{"formula": "amorphous SiO2 slab bearing 4.1 OH per square nanometer of surface", "case": "band of the umbrella of SiH3 bonded to O (one mode per cell) at the reacting site before the step O-H* + O-SiH3* → (O)2SiH2* + H2 (earlier: SiH3(NiPr2) binds at O-H and loses NiPr2 as HNiPr2), 1.5 nm² cell", "xc": "DFT (PBEsol)", "remark": "such values missed their lab check in r2SCAN+rVV10; one small patch, and a learned potential made the glass", "wave number (harmonic) [cm^-1]": 918}